Computed values

Formula, Space group, System, Theory, Result
RbBeF₃, P2₁2₁2₁, -, SevenNet-0 (machine-learned potential), G_Hill 11.11 GPa; E_VRH 27.88 GPa; Voigt-Reuss-Hill Poisson ratio ν_VRH 0.255; polycrystalline longitudinal elastic wave velocity vl 3.411 km s⁻¹; transverse sound velocity vt of the polycrystalline aggregate 1.956 km s⁻¹; θD from the mean sound velocity 250.0 K
Cu₁₀In₅B₅As₂S₁₈, P1, near pair, MACE-MPA-0 (machine-learned potential), E(pair) − E(isolated defects) -0.128 eV